Within r2SCAN, an Al vacancy near the interface of Al2O3 on Al0.25Ga0.75N(0001) (4.1 Å into the Al0.25Ga0.75N from interface 2, the N face, (000-1), of Al0.25Ga0.75N against Al2O3, at a site bonded to 4 N) (remark: one site in one model; shallow levels aren't counted; the defect moves or rebonds away from this site) is found to have a q(E_F = E_VBM), Al0.25Ga0.75N of 3 e and a q (E_F at Al0.25Ga0.75N CBM) of -3 e.
the dissociation of adsorbed CH2C(CH2)N into adsorbed CH2C(CH)N and H on Ni/Si-terminated NiSi(010) (b < a < c setting) was studied in harmonic transition-state theory on optB88-vdW//rev-vdW-DF2 (remark: the same calculation in rev-vdW-DF2 missed its lab check on barriers; the surface itself rearranges), where its log10(k_1/s⁻¹), forward step, T = 200 °C equals 1.1, its log10(k_1/s⁻¹), forward step, T = 300 °C equals 3.1, its log10(k_1/s⁻¹), forward step, T = 400 °C equals 4.6 and its log10 of the site-normalized backward rate constant in s⁻¹ at unit coverages, 300 °C equals 7.0.